Calculated properties

compound & symmetry & case & functional & N(E) within ~0.4 eV of E$_F$ [states/eV per atom] \\
\hline
Ni$_3$Cu$_3$S$_8$ & R-3m & point defect Cu$_{\mathrm{Ni}}^{×}$, 28-atom cell & LDA & 0.669 \\